## the second intermediate in the aqueous cleavage of the Y-O bond of Y(OH)2(H2O)-OSi(OH)3 (a cluster model of a silicate of Y) by HF2⁻, 3 further explicit waters, etchant at 1 mol/L, a path on which the metal first binds the new group; at this point: with the bond whole and a new group other than water on the metal
B3LYP-D4/C-PCM results
distance between the central Y and the leaving O: 2.329 angstrom

## first reaction intermediate formed when the HF$_{2}$⁻ ion cleaves the Y-O bond of YCl$_{2}$(H$_{2}$O)-OY(OH)$_{2}$(H$_{2}$O) (a model cluster for Y$_{2}$O$_{3}$) in aqueous solution, 3 further explicit waters, etchant at 1 mol/L, a path on which the metal first binds the new group; at this point: with the bond whole and a new group other than water on the metal
B3LYP-D4/C-PCM results
distance between the central Y and the leaving O: 2.270 angstrom
interatomic distance between Y and F in the new bond: 2.123 angstrom
angle θ between the newly formed bond and the bond to the leaving group (LG): 100 degrees